Computed values

## hydroxylated α-cristobalite SiO2(101) (single silanols, 4.9 OH/nm²), gain peak (mostly the O-H stretch of weakly hydrogen-bonded OH bonded to Si; the 3rd highest in wavenumber of 3 such) in the infrared difference spectrum (after less before, reacting groups only, field normal to the surface, 20 cm-1 line width) of the step O-H* + MoOCl4 → O-MoOCl3* + HCl, 1.6 nm² cell
r²SCAN+rVV10 results
remark: such values missed their lab check in r2SCAN+rVV10; the product may have lower forms
ω_harm: 3729 cm^-1